First-principles data

clean m-HfO$_2$(001), surface Hf atom (bonded to 5 O, and to O of the adsorbate; 0.9 Å below the adsorbate-free surface's top heavy atom; one of 2 alike) beside reacted H2O (split into OH (on Hf) and H (on O)), surface coverage 0.95 nm⁻² / PBEsol ΔSCF on r2SCAN+rVV10 geometries (remark: its lab check passed, but had no case like this; the surface is metastable, as it has a lower form; its calibration, in a metal, may not carry over; other products may be lower; less sure for a transition metal in a compound) / binding energy E$_b$ of the hafnium 4f7/2 level with respect to the vacuum level of the surface without adsorbates (calibrated to one measured line) 21.69 eV